Simulation summary

pair of neutral Co and Sn atoms in vacuum, b = 0 trajectory on the lowest electronic state found, as a function of relative translational energy; scalar-relativistic r2SCAN (remark: not checked against measurements; r2SCAN's free Co atom has a configuration that isn't the lowest in CCSD(T)); distance of closest approach at 1 eV: 1.837 angstrom; distance of closest approach at 3 eV: 1.750 angstrom; distance of closest approach at 10 eV: 1.581 angstrom; distance of closest approach at 30 eV: 1.359 angstrom; distance of closest approach at 100 eV: 1.097 angstrom
the gas-phase dissociative electron attachment e⁻ + GaFI2 → GaFI + I⁻; CCSD(T)//ωB97X-D3(BJ) (remark: not checked against measurements); 0 K thermochemical limit for the reaction: -0.10 eV
CH₃OH* dissociation into CH₃* and OH* on Ru(0001); harmonic transition-state theory on optB88-vdW//rev-vdW-DF2 (remark: the same calculation in rev-vdW-DF2 missed its lab check on barriers); base-10 logarithm of the forward reaction rate constant in s⁻¹ at 200 °C: -3.1; base-10 logarithm of the forward reaction rate constant in s⁻¹ at 300 °C: -0.2; base-10 logarithm of the forward reaction rate constant in s⁻¹ at 400 °C: 1.9; log10(k_rev/s⁻¹) at 300 °C, per site at unit coverages: -7.9; log10 of the fraction of gas-phase collisions with the surface that lead to reaction at 300 °C: -9.8
(CH₃)₃CN-precovered Mo(110) (1.7 (CH₃)₃CN per nm²) with adsorbed SiH₃, supercell area of 1.75 nm²; optB88-vdW//rev-vdW-DF2 (remark: the same calculation in rev-vdW-DF2 missed its lab check on clean surfaces; an adsorbed state may be short-lived); formation energy relative to SiH₄(g) and H₂(g): -2.05 eV
the gas-phase dissociation GeF2I2 → GeFI2 + F; r2SCAN-D4//ωB97X-D3(BJ) (remark: not checked against measurements); bond dissociation energy at 0 K: 4.85 eV
polar orthorhombic (Pca21) ZrO2 with Ga on 12.5% of the cation sites and F on 6.25% of the anion sites, stress-free, one quasi-random Zr28Ga4O60F4 cell; r2SCAN+rVV10 (remark: not checked against measurements); unit-cell dimension a: 5.297 angstrom; unit-cell edge b: 5.031 angstrom; unit-cell parameter c: 5.079 angstrom
cation-anion co-doped m-HfO₂ (P21/c), Y on 6.25% of cation sites, F on 3.12% of anion sites, zero external stress, random alloy modelled by one Hf₃₀Y₂O₆₂F₂ SQS; r2SCAN+rVV10 (remark: not checked against measurements); smallest of the three pseudocubic lattice parameters: 5.119 angstrom; bpc (apc ≤ bpc ≤ cpc): 5.192 angstrom; long-axis lattice parameter of the pseudocubic cell: 5.289 angstrom
TiN(111) ending in a complete oxygen layer at the would-be nitrogen sites, with every third O atom bonded to H, trimethylaluminium adsorbed, surface cell area 0.93 nm²; transition-state theory on r2SCAN+rVV10 (remark: not checked against measurements); Ea(molecular desorption, 250 °C) in the Arrhenius rate law: 1.60 eV; log10(A_des / s⁻¹) for molecular desorption at 250 °C: 19.3; log10 k_des (k_des in s⁻¹) for desorption of the intact molecule at 150 °C: 0.2; log10 k_des (k_des in s⁻¹) for desorption of the intact molecule at 250 °C: 3.9; log10 k_des (k_des in s⁻¹) for desorption of the intact molecule at 350 °C: 6.3; log10 k_des (k_des in s⁻¹) for desorption of the intact molecule at 450 °C: 8.1
orthorhombic Hf₀.₅Zr₀.₅O₂(100) film on an amorphous SiO₂ substrate, O atom (bonded to 1 Si at 1.61 Å and 1 Hf at 2.10 Å with an angle of 128°; 4.9 Å from the defect's centre; 0.7 Å into the amorphous SiO2 from the interface) at an O vacancy (charge 0; 0.4 Å into the orthorhombic Hf0.5Zr0.5O2 from the interface) in a stack; hybrid DFT (HSE06) (remark: one small model of the interface; the alloy is an ordered stand-in); ground-state IAO charge of O: -0.89 e
α-quartz SiO2 in P3221, interstitial C, charge -1, spin 1/2, about C1 symmetry, nucleus: Si with 5 O at 1.64 to 1.84 Å, 3.01 Å from the atom with the most spin; hybrid DFT (HSE06); net unpaired spin inside the atomic Voronoi polyhedron: 0.014 electrons; l = 0 projected spin population in the atom's PAW sphere: 0.004 electrons; Np↑ − Np↓ in the atom's PAW sphere: 0.007 electrons; d-orbital spin population in the atom's PAW sphere: 0.003 electrons
bare Si(100), with buckled dimers (p(2×2)), surface Si atom (bonded to 3 Si, and to I of the adsorbate; 0.5 Å below the adsorbate-free surface's top heavy atom; one of 3 alike) beside reacted TiI4 (split into I3Ti (on Si) and I (on Si)), coverage 0.85 per nm²; HSE06 ΔSCF on r2SCAN+rVV10 geometries (remark: its lab check passed, but had no case like this; other products may be lower); Si 2p3/2 binding energy (referenced to the vacuum level of the adsorbate-free surface, calibrated to one measured line): 105.12 eV; binding energy offset of the silicon 2p3/2 photoemission peak from the substrate's own peak: 0.83 eV
adsorbate-free Si(001)-(2×1) strained biaxially by +1.5% in the surface plane, reaction C (second layer) + Si (top layer) → C (top layer) + Si (second layer) (direct exchange between the top two layers; the two bonded atoms swap places directly, with no adatom or vacancy to help), 2.44 nm² supercell; HSE06-D3(BJ)//r2SCAN+rVV10 (remark: not checked against measurements; its electronic state is in doubt); Ea from an intermediate: 1.58 eV; activation energy for the back reaction: 2.14 eV; overall reaction barrier, maximum energy rise from any state to a subsequent state: 1.68 eV
the aqueous cleavage of the Ti-N bond of Ti(OH)3-NHTi(OH)3 (a cluster model of the oxidised surface of a nitride of Ti) by oxalic acid, 3 further explicit waters, etchant at 1 mol/L, a path on which the metal first binds the new group; ωB97M-V/SMD//B3LYP-D4 (remark: this method missed its lab check; no saddle was found, so a constrained structure stands in for it; includes the metal's uptake of water; the metal may hold too few waters; forms with a further bridge, which can be much lower, were left out); ΔG(TS3, Ti–N cleavage) vs. separated reactants at 25 °C: -18.9 kJ mol⁻¹
the aqueous cleavage of the Sn-O bond of Sn(OH)3-OSn(OH)3 (a cluster model of SnO2) by water, 3 further explicit waters, in pure water, hydrolysis; r2SCAN-D4/SMD//B3LYP-D4 (remark: this method missed its lab check; includes the metal's uptake of water; the metal may hold too few waters; forms with a further bridge, which can be much lower, were left out); free energy of the pre-reaction complex with respect to the isolated reactants at 25 °C: -87.7 kJ mol⁻¹; ΔGTS relative to the free reactants for Sn–O bond scission at 25 °C: -43.4 kJ mol⁻¹; Gibbs free energy change from the separated reactants to the product complex at 25 °C: -49.1 kJ mol⁻¹
Ti5Ge3 in P63/mcm; DFT (r2SCAN); length of lattice vector a: 7.547 angstrom; c-axis length: 5.196 angstrom [measured: a = 7.537, c = 5.223 Å (Mn5Si3 type, X-ray diffraction)]
hydrogenated amorphous silicon carbonitride (SiCN:H) with 39% H (modelled as Si36N22C28H54), one HCl molecule, at one cell's lowest site, centred 2.79 Å from the nearest atom of the undisturbed glass, closest contact H to H 1.54 Å; r2SCAN on r2SCAN+rVV10 geometries (remark: not checked against measurements; the glass is a bond-switching model; for the intact gas, which may also react with the glass); energy of solution from the gas phase (negative if energetically favourable): -0.25 eV
SiMe2(NMe2)2 adsorbed on amorphous InGaZnO4 with 6.9 OH per nm², adsorbed as the whole molecule, 0.86 per square nanometre; r2SCAN+rVV10 (remark: one small patch, and a learned potential made the glass; the surface is metastable, as it has a lower form; a bond of the surface opens); shortest bond length between an N atom of the adsorbate and an Zn atom of the surface: 2.13 angstrom; shortest H···N hydrogen-bond distance (surface O-H donor): 1.73 angstrom; largest Δr(Si–N) upon adsorption: 0.092 angstrom; largest Δr(C–N) upon adsorption: 0.045 angstrom; largest Δr(Si–C) upon adsorption: -0.021 angstrom
intermetallic Ni₂Al₃ in P3̄m1, (0001) facet, outer planes as cut: Al/Al/Ni/Al at depths of 0.0/1.4/2.5/3.2 Å, axes: 4.0 × 4.0 × 4.9 Å; rev-vdW-DF2 (remark: not checked against measurements); surface formation energy (at mid-range chemical potentials): 2.27 J/m²; surface formation energy (Al-poor limit): 2.51 J/m²; surface formation energy (Al-rich limit): 2.02 J/m²
reactant complex of the gas-phase ligand exchange Rh(CH2CHCHCH2)Cp + Al(CH3)3 → Rh(CH2CHCHCH2)(CH3) + Al(CH3)2Cp, in the singlet electronic state; PBE0-D3(BJ)//ωB97X-D3(BJ) (remark: not checked against measurements); H_rel (298 K, separated reactants as zero): -43.7 kJ mol⁻¹
a-InZnO (In:Zn = 2:1), H atom (neighbours Zn at 1.76 Å (which has 3 O), In at 1.84 Å (5 O); nearest O at 2.59 and 2.60 Å) at an O vacancy holding one H (charge +1; as H on metal; the missing O was bonded to 3 In and 1 Zn; nearest metals Zn at 2.2 Å, In at 2.2 Å, In at 2.3 Å, In at 2.3 Å and Zn at 3.4 Å); LAK on r2SCAN geometries (remark: such values missed their lab check, which had only other elements; a learned potential made the glass); ²H NMR quadrupolar coupling parameter C_Q: 0.065 MHz; EFG asymmetry parameter η: 0.23
Al(CH3)3 adsorbed on Al-terminated θ-CuAl2(001) precovered with 2.2 acac per nm², 1.83 nm² cell, acac: acetylacetonate; rev-vdW-DF2 (remark: the layer has a lower arrangement that the search missed); q_ads (Bader): -0.02 e; ΔΦ (after minus before adsorption): 0.11 eV; top harmonic vibrational frequency of the adsorbed species: 3007 cm^-1
amorphous 2:2:1 indium-gallium-zinc oxide, Ga atom (bonded to 4 O; 3.58 Å from the defect) at interstitial H (charge +1; as a hydroxyl; nearest metals Ga at 2.4 Å, In at 2.5 Å, Ga at 2.5 Å, Zn at 2.6 Å and Ga at 2.9 Å); HSE06 on r2SCAN geometries (remark: such values missed their lab check; a learned potential made the glass); C_Q(⁷¹Ga): 17.7 MHz
hexagonal GaN, fluorine–oxygen defect pair (Fᵢ–O(N)), charge +1, spin 1/2, about C1 symmetry, nucleus: O with 4 Ga at 1.94 to 2.14 Å, part of the defect, 3.91 Å from the atom with the most spin; hybrid DFT (HSE06) (remark: this charge is never the stable one); oxygen-17 hyperfine interaction tensor eigenvalue closest to zero: -0.41 MHz; oxygen-17 hyperfine interaction tensor eigenvalue with the middle absolute value: 0.65 MHz; ¹⁷O principal hyperfine coupling constant (largest in magnitude): 0.74 MHz; core-polarization contribution to the ¹⁷O isotropic hyperfine coupling constant: 0.16 MHz
gaseous RuOCl, name: chlorooxoruthenium; ωB97M-V//ωB97X-D3(BJ) (remark: a ground state's spin is unsure; lacks the spin-orbit correction); E(cation, optimized) − E(cation, neutral geometry): -0.68 eV
amorphous In-Zn oxide (In:Zn = 1:1), O atom (neighbours Zn at 1.85 Å (which has 3 O), In at 2.09 Å (5 O), Zn at 2.10 Å (4 O), Zn at 2.22 Å (4 O); 2.76 Å from the defect) at an O vacancy (charge 0; the missing O was bonded to 2 In and 3 Zn; nearest metals Zn at 1.7 Å, In at 2.0 Å, Zn at 2.2 Å, Zn at 2.6 Å and In at 2.6 Å); r2SCAN with half a core hole (remark: such values missed their lab check; a learned potential made the glass); chemical shift of the O K absorption edge onset vs. the same atom with the defect absent: -0.03 eV; O K-edge NEXAFS centroid shift referenced to the same atom without the defect: -0.21 eV
the product complex of the gas-phase ligand exchange RuCl2(CO)3 + BH3 → RuHCl(CO)3 + BH2Cl, singlet; PBE0-D3(BJ)//ωB97X-D3(BJ) (remark: not checked against measurements); H_rel (298 K, separated reactants as zero): -176.5 kJ mol⁻¹
NH₃* + O* -> NH₂* + OH* step on the Si-terminated CoSi₂(111) slab; RPBE//rev-vdW-DF2 (remark: a lower minimum lies just before the saddle; the top lies below the separated reactants or products); energy barrier measured from the isolated adsorbed reactants: -0.22 eV
aqueous cleavage of the Si-H bond of Si(AsH2)(SiH3)(OH)-H (a cluster model of silicon with arsenic) by OH⁻, associative pathway, 3 additional explicit waters, etchant concentration 1 mol/L; ωB97M-V/C-PCM//B3LYP-D4 (remark: this method missed its lab check; in ωB97M-V/SMD it lies below a neighboring minimum, so is no barrier from that side); ΔG‡ for H transfer via TS3 measured from the separated reactants at 25 °C: 12.1 kJ mol⁻¹
β-Si₃N₄(0001) with 6.0 OH/nm² and 6.0 NH/nm², RuO4 adsorbed, surface cell area 1.50 nm²; r2SCAN+rVV10 (remark: the slab has a lower form); Δμz of the cell on adsorption, with z along the outward normal and positive meaning positive end outward: 0.06 e Å; ΔZPE for adsorption: 0.02 eV; ΔS_ads^harm at 250 °C, 1 bar: -140 J/(mol K)
wurtzite-type AlN with strontium substituted on 4.17% and tin on 4.17% of the cation sites, cell and ions relaxed to zero stress, one Al₄₄Sr₂Sn₂N₄₈ SQS cell, single ferroelectric domain; hybrid DFT (HSE06) (remark: the same calculation in r2SCAN+rVV10 missed its lab check); piezo coefficient d33: 6.1 pm/V; piezo coefficient d31: -2.5 pm/V; piezo coefficient d15: -3.4 pm/V; piezoelectric strain coefficient d33,f of a laterally clamped film, along c: 4.53 pm/V
Ge(110), with one H on each top Ge atom, etch step (*Ge)(*GeH)2GeH + H2O(g) → (*Ge)(*GeH)2Ge(OH) + H2(g) (H2O replacing H), 1.36 nm² cell; rev-vdW-DF2//r2SCAN+rVV10 (remark: not checked against measurements); energy of adsorption before reaction (negative = favourable): -0.13 eV; reaction energy from separated reactants to separated products: -0.09 eV; relative energy of the adsorbed product state (separated reactants = 0): -0.15 eV; desorption energy of the gas-phase product: 0.06 eV
the gas-phase dissociative ionization e⁻ + GeCl2(C2H4) → GeCl(C2H4)⁺ + Cl + 2 e⁻; r2SCAN-D4//ωB97X-D3(BJ) (remark: not checked against measurements); 0 K thermochemical limit for the reaction: 10.80 eV